Computed values

| Compound | Symmetry | Case | Functional | Remark | Result |
|---|---|---|---|---|---|
| BeSiAsP | Cc | Nb<sub>Si</sub> | r²SCAN with HSE06 band edges | - | unpaired electrons (charge +1) 0.00; unpaired electrons (charge 0) 1; unpaired electrons (charge -1) 2 |
| CaSc<sub>2</sub>TiO<sub>6</sub> | R3 | Sc<sub>Ti</sub> | r²SCAN with HSE06 band edges | further charges may be stable | unpaired electrons (charge 0) 1; unpaired electrons (charge -1) 0.00 |
| SrLa<sub>2</sub>O<sub>4</sub> | Fd-3m | V<sub>O</sub> | r²SCAN with HSE06 band edges | further charges may be stable | unpaired electrons (charge +2) 0.00; unpaired electrons (charge +1) 1; unpaired electrons (charge 0) 0.00 |
| InAl<sub>3</sub>As<sub>4</sub> | P-43m | V<sub>In</sub> | r²SCAN with HSE06 band edges | further charges may be stable | unpaired electrons (charge +1) 0.00; unpaired electrons (charge 0) 3 |
| ScAl<sub>3</sub>N<sub>4</sub> | Cm | N<sub>Al</sub>, 2a position with (x, y, z) = (0.49, 0, 0.49) | r²SCAN with HSE06 band edges | - | unpaired electrons (charge +2) 0.00; unpaired electrons (charge 0) 0.00; unpaired electrons (charge -1) 1; unpaired electrons (charge -2) 0.00; unpaired electrons (charge -3) 1; unpaired electrons (charge -4) 0.00 |
| Ba<sub>3</sub>AlF<sub>9</sub> | Pnma | Ba<sub>i</sub> | r²SCAN with HSE06 band edges | further charges may be stable | unpaired electrons (charge +2) 0.00; unpaired electrons (charge +1) 1 |
| AlVO<sub>4</sub> (aluminum vanadate) | P-1 | Si<sub>Al</sub>, crystallographic site 2i, (x, y, z) = (0.46, 0.38, 0.71) | r²SCAN with HSE06 band edges | further charges may be stable | unpaired electrons (charge +1) 0.00; unpaired electrons (charge 0) 1 |
| WMoS<sub>4</sub> | Cmm2 | H<sub>i</sub> | r²SCAN+rVV10 with HSE06 band edges | - | unpaired electrons (charge +1) 0.00; unpaired electrons (charge 0) 1; unpaired electrons (charge -1) 0.00 |
| MgGa<sub>2</sub>SiN<sub>4</sub> | I-42m | Sn<sub>Ga</sub> | r²SCAN with HSE06 band edges | further charges may be stable | unpaired electrons (charge +1) 0.00; unpaired electrons (charge 0) 1 |
| 4H-silicon carbide | - | Mn at the C position, Wyckoff position 2a (0, 0, 0.19) | r²SCAN with HSE06 band edges | - | unpaired electrons (charge +2) 3; unpaired electrons (charge +1) 2; unpaired electrons (charge 0) 1; unpaired electrons (charge -1) 0.00 |
| InAlP<sub>2</sub> | P-4m2 | Mg<sub>In</sub> | r²SCAN with HSE06 band edges | - | unpaired electrons (charge 0) 1; unpaired electrons (charge -1) 0.00 |
| CdGaON | Pca21 | C on O's site | r²SCAN with HSE06 band edges | further charges may be stable | unpaired electrons (charge +4) 0.00; unpaired electrons (charge +2) 0.00; unpaired electrons (charge -1) 1 |
| Sr<sub>3</sub>WN<sub>4</sub> | Pmn2<sub>1</sub> | C<sub>N</sub>, Wyck. 4b, frac. coords. 0.2 0.69 0.55 | r²SCAN with HSE06 band edges | further charges may be stable | unpaired electrons (charge +3) 0.00; unpaired electrons (charge 0) 1; unpaired electrons (charge -1) 0.00 |
| zinc-blende BP | F-43m | B vacancy | r²SCAN with HSE06 band edges | further charges may be stable | unpaired electrons (charge +1) 0.00; unpaired electrons (charge 0) 1; unpaired electrons (charge -1) 2; unpaired electrons (charge -2) 1 |
| W<sub>7</sub>MoSe<sub>16</sub> | P-6m2 | N<sub>Se</sub>, Wyckoff 6n, x = 0.83, y = 0.17, z = 0.13 | r²SCAN+rVV10 with HSE06 band edges | - | unpaired electrons (charge 0) 1; unpaired electrons (charge -1) 0.00 |
| NaY(PO<sub>4</sub>)F | C2/m | V<sub>F</sub> | r²SCAN with HSE06 band edges | further charges may be stable | unpaired electrons (charge +1) 0.00; unpaired electrons (charge 0) 1; unpaired electrons (charge -1) 0.00 |
| Cu2MgSiSeS3 | Cm | interstitial H | r²SCAN with HSE06 band edges | - | unpaired electrons (charge +1) 0.00; unpaired electrons (charge 0) 1; unpaired electrons (charge -1) 0.00 |
| zinc-blende aluminum antimonide | - | Ti<sub>Al</sub> | r²SCAN+rVV10 with HSE06 band edges | - | unpaired electrons (charge +1) 0.00; unpaired electrons (charge 0) 1; unpaired electrons (charge -1) 2 |
| ferroelectric lithium tantalate | R3c | O<sub>i</sub> | r²SCAN with HSE06 band edges | - | unpaired electrons (charge +4) 0.00; unpaired electrons (charge +3) 1; unpaired electrons (charge +2) 0.00; unpaired electrons (charge +1) 1; unpaired electrons (charge 0) 0.00; unpaired electrons (charge -2) 0.00 |
| P<sub>4</sub>ON<sub>6</sub> | Pnnm | N<sub>i</sub> | r²SCAN with HSE06 band edges | - | unpaired electrons (charge +1) 0.00; unpaired electrons (charge 0) 1; unpaired electrons (charge -1) 0.00; unpaired electrons (charge -3) 0.00 |
| BaGeF6 | R-3m | Al on Ge's site | r²SCAN with HSE06 band edges | further charges may be stable | unpaired electrons (charge 0) 1; unpaired electrons (charge -1) 0.00 |
| Mg<sub>3</sub>TeO<sub>6</sub> (magnesium orthotellurate) | R-3 | Mg<sub>i</sub> | r²SCAN with HSE06 band edges | further charges may be stable | unpaired electrons (charge +2) 0.00; unpaired electrons (charge +1) 1; unpaired electrons (charge 0) 0.00 |
| scheelite-type yttrium orthovanadate | - | Y<sub>i</sub> | r²SCAN with HSE06 band edges | further charges may be stable | unpaired electrons (charge +3) 0.00; unpaired electrons (charge +2) 1; unpaired electrons (charge 0) 1 |
| Li<sub>2</sub>ScIO<sub>6</sub> | R3 | V<sub>Li</sub>, 3a position with (x, y, z) = (0, 0, 0.49) | r²SCAN with HSE06 band edges | further charges may be stable | unpaired electrons (charge 0) 1; unpaired electrons (charge -1) 0.00 |